First-principles data

tetragonal SnRh5Ca2Si2 (P4/mbm) was studied in r2SCAN meta-GGA, where its ε2^inter(0.5 eV) equals 30, its ε2^inter(0.75 eV) equals 34, its ε2^inter(1 eV) equals 38, its ε2^inter(1.25 eV) equals 25, its ε2^inter(1.5 eV) equals 26 and its ε2^inter(2 eV) equals 19. Within r2SCAN meta-GGA, Sc3Cu4Ge2 (P-62m) is found to have an ε2^inter(0.5 eV) of 21, an ε2^inter(0.75 eV) of 19, an ε2^inter(1 eV) of 22, an ε2^inter(1.25 eV) of 17, an ε2^inter(1.5 eV) of 18 and an ε2^inter(2 eV) of 20. Within r2SCAN meta-GGA, cubic PbYb3O (Pm-3m) is found to have an ε2^inter(0.5 eV) of 22, an ε2^inter(0.75 eV) of 17, an ε2^inter(1 eV) of 16, an ε2^inter(1.25 eV) of 17, an ε2^inter(1.5 eV) of 18 and an ε2^inter(2 eV) of 12. Within r2SCAN meta-GGA, HfTi2NiIr2Al3 (Amm2) is found to have an ε2^inter(0.5 eV) of 10, an ε2^inter(0.75 eV) of 20, an ε2^inter(1 eV) of 38, an ε2^inter(1.25 eV) of 50, an ε2^inter(1.5 eV) of 40 and an ε2^inter(2 eV) of 25.